Relaxed structures from a DFT study of SiH2(NHtBu)2 adsorbed on Si(100)-(2×1), with one NH2 and one H on each dimer, and every NH2 on the same side of the row

They can include metastable forms and reference structures, such as a clean host or a free molecule. Learned potentials proposed many of the starting structures, and made any amorphous part.

A slab (C8H78N10Si113), relaxed in r2SCAN+rVV10 with the first 64 atoms held:
209
Lattice="15.3747 0 0 0 15.3747 0 0 0 35" pbc="T T F"
H 1.139 0 5.006
H 2.704 0 5.006
H 4.983 0 5.006
H 6.548 0 5.006
H 8.827 0 5.006
H 10.392 0 5.006
H 12.671 0 5.006
H 14.235 0 5.006
H 1.137 3.844 5
H 2.707 3.844 5
H 4.98 3.844 5
H 6.551 3.844 5
H 8.824 3.844 5
H 10.395 3.844 5
H 12.668 3.844 5
H 14.238 3.844 5
H 1.139 7.687 5.006
H 2.704 7.687 5.006
H 4.983 7.687 5.006
H 6.548 7.687 5.006
H 8.827 7.687 5.006
H 10.392 7.687 5.006
H 12.671 7.687 5.006
H 14.235 7.687 5.006
H 1.137 11.531 5
H 2.707 11.531 5
H 4.98 11.531 5
H 6.551 11.531 5
H 8.824 11.531 5
H 10.395 11.531 5
H 12.668 11.531 5
H 14.238 11.531 5
Si 0 0 5.928
Si 3.844 0 5.928
Si 7.687 0 5.928
Si 11.531 0 5.928
Si 0 3.844 5.928
Si 3.844 3.844 5.928
Si 7.687 3.844 5.928
Si 11.531 3.844 5.928
Si 0 7.687 5.928
Si 3.844 7.687 5.928
Si 7.687 7.687 5.928
Si 11.531 7.687 5.928
Si 0 11.531 5.928
Si 3.844 11.531 5.928
Si 7.687 11.531 5.928
Si 11.531 11.531 5.928
Si 0 1.922 7.287
Si 3.844 1.922 7.287
Si 7.687 1.922 7.287
Si 11.531 1.922 7.287
Si 0 5.766 7.287
Si 3.844 5.766 7.287
Si 7.687 5.766 7.287
Si 11.531 5.766 7.287
Si 0 9.609 7.287
Si 3.844 9.609 7.287
Si 7.687 9.609 7.287
Si 11.531 9.609 7.287
Si 0 13.453 7.287
Si 3.844 13.453 7.287
Si 7.687 13.453 7.287
Si 11.531 13.453 7.287
Si 1.924 1.955 8.646
Si 5.765 1.955 8.646
Si 9.61 1.954 8.644
Si 13.452 1.954 8.642
Si 1.924 5.735 8.645
Si 5.764 5.734 8.646
Si 9.61 5.736 8.642
Si 13.452 5.737 8.641
Si 1.923 9.643 8.646
Si 5.765 9.644 8.647
Si 9.61 9.642 8.646
Si 13.453 9.642 8.645
Si 1.926 13.423 8.646
Si 5.762 13.424 8.647
Si 9.611 13.417 8.641
Si 13.45 13.415 8.639
Si 1.934 0.002 9.925
Si 5.758 0.003 9.927
Si 1.925 7.688 9.923
Si 5.766 7.689 9.922
Si 9.609 7.687 9.922
Si 13.453 7.688 9.921
Si 9.615 15.37 9.914
Si 13.445 15.368 9.909
Si 1.93 3.846 10.083
Si 5.761 3.845 10.085
Si 9.61 3.847 10.079
Si 13.448 3.847 10.075
Si 1.924 11.534 10.087
Si 5.763 11.534 10.087
Si 9.61 11.531 10.085
Si 13.453 11.531 10.085
Si 0.001 7.684 11.239
Si 3.846 7.684 11.244
Si 7.688 7.682 11.241
Si 11.532 7.683 11.24
Si 7.692 15.357 11.222
Si 11.532 15.371 11.24
Si 15.369 15.352 11.212
Si 3.846 0.015 11.27
Si 3.845 3.832 11.498
Si 7.688 3.839 11.474
Si 11.531 3.837 11.481
Si 15.373 3.842 11.463
Si 0 11.521 11.485
Si 3.843 11.53 11.492
Si 7.687 11.523 11.484
Si 11.532 11.524 11.486
Si 0.007 1.803 12.671
Si 7.715 1.803 12.691
Si 11.55 1.815 12.733
Si 3.849 5.864 12.732
Si 7.685 5.862 12.73
Si 11.53 5.862 12.727
Si 15.372 5.86 12.722
Si 0.021 9.497 12.736
Si 3.865 9.501 12.736
Si 7.708 9.498 12.731
Si 11.552 9.498 12.733
Si 0.001 13.552 12.724
Si 3.846 13.559 12.745
Si 7.687 13.551 12.726
Si 11.53 13.554 12.73
Si 3.87 1.826 12.787
Si 1.919 6.479 13.932
Si 9.607 6.482 13.942
Si 13.453 6.48 13.94
Si 1.915 14.184 13.947
Si 9.606 14.177 13.939
Si 13.455 14.177 13.939
Si 1.902 1.228 13.95
Si 5.841 1.224 13.989
Si 9.63 1.22 13.963
Si 13.494 1.217 13.954
Si 5.766 6.484 13.951
Si 1.953 8.894 13.977
Si 5.797 8.899 13.976
Si 9.639 8.899 13.974
Si 13.483 8.896 13.976
Si 5.772 14.179 13.953
H 1.91 5.94 15.328
H 9.61 5.945 15.341
H 13.458 5.94 15.339
H 5.786 13.626 15.346
H 9.606 13.643 15.339
H 13.46 13.649 15.342
H 1.901 13.655 15.349
H 5.775 5.955 15.351
N 6.141 1.824 15.589
N 9.729 1.801 15.602
N 13.677 1.803 15.595
N 1.808 1.869 15.581
H 6.541 2.754 15.624
H 2.044 2.856 15.634
N 2.087 9.441 15.627
N 5.928 9.468 15.621
N 9.769 9.467 15.618
N 13.609 9.46 15.622
H 10.023 2.762 15.72
H 13.817 2.803 15.681
H 6.168 10.444 15.735
H 10.018 10.442 15.73
H 13.884 10.427 15.741
H 2.33 10.415 15.757
H 0.887 1.747 15.997
H 12.945 1.527 16.24
H 8.909 1.632 16.174
H 1.311 9.211 16.237
H 5.143 9.251 16.223
H 8.98 9.259 16.218
H 12.811 9.27 16.215
H 5.398 1.772 16.289
H 3.729 4.173 16.307
H 3.207 1.826 17.131
H 1.367 4.548 17.147
H 2.256 6.871 17.508
H 5.278 15.212 17.629
Si 4.187 3.864 17.694
H 3.532 14.922 17.663
N 3.925 2.169 17.77
H 5.633 4.177 17.833
C 1.157 4.449 18.215
C 4.394 15.216 18.27
H 0.12 4.747 18.375
H 1.265 3.401 18.502
C 1.961 6.79 18.555
H 0.935 7.153 18.658
C 4.172 1.23 18.874
N 3.474 4.884 18.875
H 6.282 1.712 18.974
C 2.087 5.341 19.037
H 2.611 7.445 19.143
H 4.53 14.467 19.053
H 2.067 0.896 19.279
H 4.123 5.464 19.389
C 5.418 1.663 19.64
C 2.968 1.192 19.822
H 5.278 2.645 20.098
H 2.801 2.181 20.253
H 5.636 0.951 20.438
C 1.703 5.255 20.516
H 3.126 0.48 20.635
H 0.691 5.634 20.681
H 1.75 4.223 20.865
H 2.389 5.851 21.123

A slab (C8H78N10Si113), relaxed in r2SCAN+rVV10 with the first 64 atoms held:
209
Lattice="15.3747 0 0 0 15.3747 0 0 0 35" pbc="T T F"
H 1.139 0 5.006
H 2.704 0 5.006
H 4.983 0 5.006
H 6.548 0 5.006
H 8.827 0 5.006
H 10.392 0 5.006
H 12.671 0 5.006
H 14.235 0 5.006
H 1.137 3.844 5
H 2.707 3.844 5
H 4.98 3.844 5
H 6.551 3.844 5
H 8.824 3.844 5
H 10.395 3.844 5
H 12.668 3.844 5
H 14.238 3.844 5
H 1.139 7.687 5.006
H 2.704 7.687 5.006
H 4.983 7.687 5.006
H 6.548 7.687 5.006
H 8.827 7.687 5.006
H 10.392 7.687 5.006
H 12.671 7.687 5.006
H 14.235 7.687 5.006
H 1.137 11.531 5
H 2.707 11.531 5
H 4.98 11.531 5
H 6.551 11.531 5
H 8.824 11.531 5
H 10.395 11.531 5
H 12.668 11.531 5
H 14.238 11.531 5
Si 0 0 5.928
Si 3.844 0 5.928
Si 7.687 0 5.928
Si 11.531 0 5.928
Si 0 3.844 5.928
Si 3.844 3.844 5.928
Si 7.687 3.844 5.928
Si 11.531 3.844 5.928
Si 0 7.687 5.928
Si 3.844 7.687 5.928
Si 7.687 7.687 5.928
Si 11.531 7.687 5.928
Si 0 11.531 5.928
Si 3.844 11.531 5.928
Si 7.687 11.531 5.928
Si 11.531 11.531 5.928
Si 0 1.922 7.287
Si 3.844 1.922 7.287
Si 7.687 1.922 7.287
Si 11.531 1.922 7.287
Si 0 5.766 7.287
Si 3.844 5.766 7.287
Si 7.687 5.766 7.287
Si 11.531 5.766 7.287
Si 0 9.609 7.287
Si 3.844 9.609 7.287
Si 7.687 9.609 7.287
Si 11.531 9.609 7.287
Si 0 13.453 7.287
Si 3.844 13.453 7.287
Si 7.687 13.453 7.287
Si 11.531 13.453 7.287
Si 1.921 1.956 8.643
Si 5.767 1.954 8.648
Si 9.607 1.956 8.646
Si 13.454 1.956 8.643
Si 1.921 5.734 8.642
Si 5.768 5.733 8.646
Si 9.607 5.735 8.645
Si 13.454 5.736 8.642
Si 1.921 9.641 8.644
Si 5.767 9.642 8.646
Si 9.609 9.642 8.645
Si 13.454 9.642 8.644
Si 1.92 13.42 8.642
Si 5.769 13.423 8.647
Si 9.606 13.423 8.645
Si 13.455 13.419 8.641
Si 1.919 0 9.915
Si 5.775 0.001 9.928
Si 9.6 0.002 9.924
Si 13.46 -0.001 9.912
Si 1.921 7.686 9.919
Si 5.768 7.687 9.922
Si 9.607 7.688 9.922
Si 13.454 7.688 9.921
Si 1.923 3.846 10.082
Si 5.772 3.843 10.089
Si 9.604 3.846 10.085
Si 13.455 3.847 10.08
Si 1.918 11.531 10.08
Si 5.769 11.533 10.086
Si 9.608 11.533 10.083
Si 13.455 11.532 10.082
Si 0.001 7.685 11.24
Si 3.843 7.676 11.235
Si 7.688 7.685 11.246
Si 11.532 7.682 11.237
Si 0.001 15.37 11.241
Si 3.842 15.362 11.226
Si 11.535 15.369 11.217
Si 7.69 0.006 11.267
Si 0.001 3.839 11.482
Si 3.845 3.841 11.479
Si 7.69 3.83 11.501
Si 11.531 3.84 11.472
Si 0 11.526 11.487
Si 3.839 11.521 11.475
Si 7.692 11.524 11.489
Si 11.532 11.523 11.477
Si 0.017 1.814 12.729
Si 3.852 1.807 12.704
Si 11.542 1.808 12.696
Si 0 5.866 12.729
Si 3.847 5.863 12.732
Si 7.684 5.865 12.734
Si 11.533 5.862 12.726
Si 0.022 9.501 12.734
Si 3.863 9.496 12.716
Si 7.708 9.501 12.741
Si 11.553 9.5 12.725
Si 3.844 13.547 12.714
Si 7.686 13.548 12.743
Si 11.542 13.557 12.71
Si 15.373 13.555 12.735
Si 7.7 1.815 12.779
Si 1.922 6.485 13.941
Si 9.611 6.481 13.941
Si 13.451 6.486 13.942
Si 1.928 14.172 13.939
Si 5.754 14.177 13.934
Si 9.627 14.171 13.932
Si 13.448 14.193 13.94
Si 1.953 1.214 13.965
Si 5.748 1.238 13.979
Si 9.659 1.221 13.996
Si 13.464 1.241 13.956
Si 5.764 6.484 13.951
Si 1.958 8.901 13.97
Si 5.785 8.899 13.967
Si 9.646 8.895 13.971
Si 13.481 8.903 13.971
H 1.92 5.95 15.342
H 9.617 5.95 15.342
H 13.452 5.95 15.341
H 1.934 13.639 15.341
H 5.71 13.608 15.319
H 9.669 13.572 15.308
H 13.433 13.653 15.341
H 5.761 5.961 15.352
N 5.634 1.992 15.534
N 2.121 1.8 15.604
N 9.866 1.809 15.613
N 13.546 1.872 15.579
N 9.796 9.448 15.622
N 2.103 9.474 15.613
N 5.863 9.481 15.613
N 13.598 9.482 15.613
H 2.286 2.795 15.696
H 13.97 2.786 15.672
H 9.956 10.441 15.74
H 13.873 10.45 15.721
H 2.348 10.451 15.72
H 6.075 10.466 15.712
H 9.76 2.798 15.791
H 4.755 1.87 16.023
H 12.668 1.864 16.086
H 1.388 1.532 16.25
H 6.41 1.899 16.174
H 9.043 9.17 16.241
H 1.323 9.263 16.224
H 5.04 9.275 16.169
H 12.789 9.304 16.197
H 9.595 1.252 16.418
H 7.505 14.912 16.491
H 7.59 12.374 16.597
H 9.938 14.519 17.053
H 5.175 12.492 17.345
H 7.714 10.792 17.376
C 7.826 11.865 17.537
H 12.179 15.354 17.56
H 8.87 12.07 17.788
Si 7.835 14.958 17.941
N 9.553 14.976 17.873
H 11.473 1.473 18.196
H 5.302 10.914 18.157
C 5.444 11.991 18.278
C 11.76 0.451 18.453
H 7.327 0.844 18.541
H 11.403 13.103 18.492
C 6.893 12.313 18.659
N 7.041 13.759 18.87
C 10.547 15.042 18.957
H 4.759 12.335 19.057
H 12.545 0.489 19.211
C 10.984 13.629 19.355
H 6.424 14.103 19.594
H 10.131 13.059 19.724
H 7.131 10.496 19.831
H 9.604 1.383 19.89
C 7.254 11.574 19.95
H 11.748 13.658 20.136
C 9.934 0.378 20.159
H 8.288 11.778 20.232
H 9.077 15.197 20.547
H 6.608 11.9 20.77
H 10.671 0.461 20.959

A slab (C8H78N10Si113), relaxed in r2SCAN+rVV10 with the first 64 atoms held:
209
Lattice="15.3747 0 0 0 15.3747 0 0 0 35" pbc="T T F"
H 1.139 0 5.006
H 2.704 0 5.006
H 4.983 0 5.006
H 6.548 0 5.006
H 8.827 0 5.006
H 10.392 0 5.006
H 12.671 0 5.006
H 14.235 0 5.006
H 1.137 3.844 5
H 2.707 3.844 5
H 4.98 3.844 5
H 6.551 3.844 5
H 8.824 3.844 5
H 10.395 3.844 5
H 12.668 3.844 5
H 14.238 3.844 5
H 1.139 7.687 5.006
H 2.704 7.687 5.006
H 4.983 7.687 5.006
H 6.548 7.687 5.006
H 8.827 7.687 5.006
H 10.392 7.687 5.006
H 12.671 7.687 5.006
H 14.235 7.687 5.006
H 1.137 11.531 5
H 2.707 11.531 5
H 4.98 11.531 5
H 6.551 11.531 5
H 8.824 11.531 5
H 10.395 11.531 5
H 12.668 11.531 5
H 14.238 11.531 5
Si 0 0 5.928
Si 3.844 0 5.928
Si 7.687 0 5.928
Si 11.531 0 5.928
Si 0 3.844 5.928
Si 3.844 3.844 5.928
Si 7.687 3.844 5.928
Si 11.531 3.844 5.928
Si 0 7.687 5.928
Si 3.844 7.687 5.928
Si 7.687 7.687 5.928
Si 11.531 7.687 5.928
Si 0 11.531 5.928
Si 3.844 11.531 5.928
Si 7.687 11.531 5.928
Si 11.531 11.531 5.928
Si 0 1.922 7.287
Si 3.844 1.922 7.287
Si 7.687 1.922 7.287
Si 11.531 1.922 7.287
Si 0 5.766 7.287
Si 3.844 5.766 7.287
Si 7.687 5.766 7.287
Si 11.531 5.766 7.287
Si 0 9.609 7.287
Si 3.844 9.609 7.287
Si 7.687 9.609 7.287
Si 11.531 9.609 7.287
Si 0 13.453 7.287
Si 3.844 13.453 7.287
Si 7.687 13.453 7.287
Si 11.531 13.453 7.287
Si 1.922 1.957 8.641
Si 5.767 1.956 8.646
Si 9.609 1.954 8.648
Si 13.453 1.955 8.644
Si 1.921 5.736 8.643
Si 5.768 5.735 8.646
Si 9.608 5.733 8.646
Si 13.454 5.734 8.643
Si 1.923 9.64 8.644
Si 5.766 9.642 8.646
Si 9.609 9.642 8.646
Si 13.453 9.64 8.644
Si 1.92 13.417 8.64
Si 5.769 13.423 8.646
Si 9.606 13.424 8.647
Si 13.454 13.418 8.642
Si 1.918 -0.001 9.907
Si 5.777 0.003 9.924
Si 9.604 0.002 9.93
Si 1.923 7.688 9.923
Si 5.768 7.688 9.924
Si 9.609 7.687 9.922
Si 13.454 7.686 9.921
Si 13.457 15.372 9.915
Si 1.92 3.848 10.08
Si 5.772 3.845 10.086
Si 9.606 3.843 10.088
Si 13.453 3.845 10.083
Si 1.923 11.53 10.081
Si 5.767 11.532 10.085
Si 9.607 11.533 10.085
Si 13.453 11.53 10.082
Si 0.004 0.001 11.233
Si 0.001 7.685 11.241
Si 3.846 7.683 11.242
Si 7.69 7.685 11.245
Si 11.532 7.679 11.239
Si 3.84 15.359 11.215
Si 11.537 15.359 11.23
Si 7.689 0.011 11.267
Si 0 3.838 11.483
Si 3.844 3.842 11.472
Si 7.689 3.83 11.5
Si 11.531 3.836 11.481
Si 0.002 11.522 11.479
Si 3.844 11.521 11.482
Si 7.686 11.526 11.489
Si 11.532 11.52 11.481
Si 0.021 1.814 12.733
Si 3.856 1.803 12.686
Si 11.556 1.801 12.709
Si -0.001 5.865 12.729
Si 3.845 5.862 12.73
Si 7.689 5.865 12.733
Si 11.53 5.862 12.731
Si 0.021 9.5 12.733
Si 3.866 9.498 12.734
Si 7.71 9.501 12.738
Si 11.552 9.496 12.727
Si 11.534 13.545 12.727
Si 0.006 13.554 12.713
Si 3.846 13.553 12.718
Si 7.683 13.553 12.739
Si 7.714 1.819 12.784
Si 1.921 6.484 13.941
Si 5.765 6.483 13.947
Si 9.609 6.484 13.948
Si 13.451 6.487 13.944
Si 1.924 14.171 13.933
Si 5.755 14.175 13.949
Si 9.611 14.163 13.944
Si 13.463 14.171 13.926
Si 1.962 1.21 13.958
Si 5.755 1.221 13.964
Si 9.675 1.206 13.997
Si 13.478 1.212 13.966
Si 1.953 8.901 13.975
Si 5.797 8.901 13.98
Si 9.644 8.902 13.978
Si 13.481 8.904 13.973
H 1.921 5.946 15.341
H 5.766 5.942 15.345
H 9.612 5.946 15.346
H 13.454 5.95 15.343
H 1.923 13.637 15.333
H 5.727 13.628 15.341
H 9.618 13.612 15.336
H 13.503 13.627 15.319
N 2.136 1.785 15.602
N 9.939 1.768 15.621
N 13.583 1.781 15.611
N 5.703 1.862 15.599
N 2.084 9.468 15.618
N 5.931 9.471 15.621
N 9.794 9.477 15.617
N 13.601 9.483 15.615
H 10.305 2.71 15.697
H 13.888 2.737 15.738
H 2.258 2.786 15.699
H 5.96 2.843 15.651
H 2.352 10.437 15.736
H 6.203 10.439 15.741
H 10.086 10.439 15.731
H 13.861 10.455 15.726
H 4.788 1.755 16.031
H 1.413 1.488 16.246
H 12.765 1.614 16.186
H 1.297 9.268 16.223
H 5.147 9.27 16.23
H 9.013 9.294 16.236
H 12.806 9.285 16.211
H 9.201 1.633 16.32
H 11.753 13.342 16.817
H 8.405 3.784 17.083
H 7.044 1.413 17.223
H 7.324 14.284 17.227
H 9.584 12.168 17.297
H 10.315 15.182 17.328
H 6.712 3.763 17.605
N 7.835 1.295 17.856
C 11.917 13.485 17.888
C 7.747 3.728 17.954
H 12.49 14.405 18.026
N 9.85 14.731 18.105
Si 8.164 15.018 18.216
H 12.517 12.65 18.257
C 9.798 12.268 18.364
H 10.154 2.517 18.498
H 7.918 4.612 18.57
C 10.582 13.562 18.62
H 10.363 11.392 18.694
C 8.001 2.452 18.758
H 8.846 12.272 18.901
C 9.425 2.47 19.31
H 5.979 2.347 19.535
H 7.757 14.56 19.576
H 9.636 1.569 19.889
C 7.001 2.385 19.918
H 9.564 3.336 19.959
C 10.822 13.731 20.123
H 11.414 14.628 20.309
H 7.171 1.492 20.521
H 11.352 12.868 20.534
H 7.092 3.259 20.568
H 9.874 13.832 20.654

A slab (C8H78N10Si113), relaxed in r2SCAN+rVV10 with the first 64 atoms held:
209
Lattice="15.3747 0 0 0 15.3747 0 0 0 35" pbc="T T F"
H 1.139 0 5.006
H 2.704 0 5.006
H 4.983 0 5.006
H 6.548 0 5.006
H 8.827 0 5.006
H 10.392 0 5.006
H 12.671 0 5.006
H 14.235 0 5.006
H 1.137 3.844 5
H 2.707 3.844 5
H 4.98 3.844 5
H 6.551 3.844 5
H 8.824 3.844 5
H 10.395 3.844 5
H 12.668 3.844 5
H 14.238 3.844 5
H 1.139 7.687 5.006
H 2.704 7.687 5.006
H 4.983 7.687 5.006
H 6.548 7.687 5.006
H 8.827 7.687 5.006
H 10.392 7.687 5.006
H 12.671 7.687 5.006
H 14.235 7.687 5.006
H 1.137 11.531 5
H 2.707 11.531 5
H 4.98 11.531 5
H 6.551 11.531 5
H 8.824 11.531 5
H 10.395 11.531 5
H 12.668 11.531 5
H 14.238 11.531 5
Si 0 0 5.928
Si 3.844 0 5.928
Si 7.687 0 5.928
Si 11.531 0 5.928
Si 0 3.844 5.928
Si 3.844 3.844 5.928
Si 7.687 3.844 5.928
Si 11.531 3.844 5.928
Si 0 7.687 5.928
Si 3.844 7.687 5.928
Si 7.687 7.687 5.928
Si 11.531 7.687 5.928
Si 0 11.531 5.928
Si 3.844 11.531 5.928
Si 7.687 11.531 5.928
Si 11.531 11.531 5.928
Si 0 1.922 7.287
Si 3.844 1.922 7.287
Si 7.687 1.922 7.287
Si 11.531 1.922 7.287
Si 0 5.766 7.287
Si 3.844 5.766 7.287
Si 7.687 5.766 7.287
Si 11.531 5.766 7.287
Si 0 9.609 7.287
Si 3.844 9.609 7.287
Si 7.687 9.609 7.287
Si 11.531 9.609 7.287
Si 0 13.453 7.287
Si 3.844 13.453 7.287
Si 7.687 13.453 7.287
Si 11.531 13.453 7.287
Si 1.923 1.954 8.644
Si 5.766 1.954 8.644
Si 9.61 1.955 8.642
Si 13.452 1.954 8.643
Si 1.922 5.739 8.646
Si 5.765 5.737 8.644
Si 9.609 5.733 8.641
Si 13.453 5.737 8.644
Si 1.922 9.642 8.647
Si 5.765 9.642 8.646
Si 9.609 9.641 8.643
Si 13.453 9.642 8.646
Si 1.922 13.419 8.646
Si 5.764 13.419 8.645
Si 9.61 13.42 8.642
Si 13.454 13.419 8.645
Si 1.925 -0.001 9.921
Si 5.766 -0.001 9.919
Si 9.615 0 9.916
Si 13.453 -0.001 9.919
Si 1.921 7.691 9.929
Si 5.761 7.69 9.924
Si 9.606 7.685 9.916
Si 13.456 7.689 9.924
Si 1.922 3.846 10.08
Si 5.767 3.845 10.078
Si 9.609 3.844 10.079
Si 13.449 3.844 10.078
Si 1.922 11.53 10.091
Si 5.761 11.53 10.088
Si 9.609 11.531 10.081
Si 13.456 11.53 10.088
Si 3.842 7.692 11.249
Si 7.686 7.683 11.238
Si 11.528 7.677 11.231
Si 0 15.37 11.236
Si 3.846 15.369 11.243
Si 7.693 15.372 11.229
Si 11.533 15.369 11.241
Si 0 7.692 11.252
Si 3.847 3.837 11.475
Si 7.689 3.839 11.477
Si 11.529 3.833 11.48
Si 15.37 3.837 11.472
Si 0.001 11.515 11.495
Si 3.841 11.518 11.496
Si 7.687 11.52 11.48
Si 11.53 11.522 11.481
Si 0.018 1.816 12.72
Si 3.869 1.818 12.727
Si 7.714 1.813 12.718
Si 11.552 1.812 12.732
Si 3.848 5.859 12.722
Si 7.687 5.863 12.726
Si 11.527 5.86 12.722
Si 15.368 5.858 12.721
Si 7.705 9.497 12.73
Si 11.546 9.493 12.717
Si 3.849 13.55 12.736
Si 11.532 13.549 12.73
Si -0.001 13.552 12.726
Si 7.694 13.553 12.713
Si 0.023 9.498 12.765
Si 3.858 9.499 12.759
Si 1.919 6.459 13.929
Si 5.764 6.48 13.942
Si 9.607 6.484 13.939
Si 13.446 6.477 13.935
Si 1.92 14.196 13.925
Si 5.779 14.18 13.929
Si 9.607 14.172 13.939
Si 13.454 14.173 13.942
Si 1.95 1.234 13.962
Si 5.805 1.219 13.962
Si 9.637 1.213 13.971
Si 13.486 1.214 13.971
Si 1.954 8.869 14.011
Si 5.799 8.895 13.984
Si 9.638 8.9 13.967
Si 13.462 8.894 13.973
H 1.918 5.919 15.328
H 5.766 5.935 15.338
H 9.609 5.946 15.338
H 13.445 5.937 15.333
H 5.81 13.64 15.322
H 9.598 13.634 15.338
H 13.457 13.64 15.343
H 1.904 13.701 15.339
N 2.066 1.801 15.608
N 5.952 1.794 15.604
N 9.754 1.781 15.616
N 13.626 1.781 15.616
N 5.952 9.45 15.629
N 9.772 9.477 15.61
N 13.523 9.453 15.618
H 2.342 2.768 15.724
H 6.186 2.774 15.708
H 10.01 2.754 15.732
H 13.867 2.758 15.726
N 2.085 9.292 15.688
H 6.164 10.435 15.735
H 10.021 10.453 15.712
H 13.869 10.39 15.772
H 2.153 10.262 15.982
H 1.26 1.618 16.193
H 5.173 1.576 16.215
H 8.955 1.581 16.206
H 12.841 1.569 16.222
H 5.168 9.234 16.235
H 8.977 9.28 16.206
H 12.686 9.308 16.17
H 1.441 8.816 16.308
H 4.259 12.12 16.345
H 1.82 12.621 16.895
H 4.142 14.689 16.894
H 14.887 12.159 17.261
H 6.554 14.192 17.441
H 15.311 10.454 17.504
N 2.14 11.998 17.629
Si 3.85 11.883 17.757
C 3.982 15.013 17.926
H 4.132 0.719 17.966
C 15.189 11.415 18.005
H 4.248 10.518 18.187
H 2.942 14.815 18.191
H 6.613 0.273 18.442
C 6.388 14.578 18.448
H 14.382 11.325 18.736
C 1.119 11.84 18.677
H 0.593 13.945 18.736
N 4.67 12.874 18.892
C 4.943 14.319 18.888
H 1.757 9.818 19.13
H 7.088 14.085 19.127
C 0.903 13.158 19.429
H 5.263 12.381 19.546
C 1.57 10.758 19.654
H 1.829 13.47 19.915
H 2.485 11.052 20.173
H 0.127 13.053 20.191
H 4.966 0.558 20.346
C 4.736 14.866 20.303
H 0.798 10.588 20.406
H 3.704 14.718 20.625
H 5.39 14.351 21.011
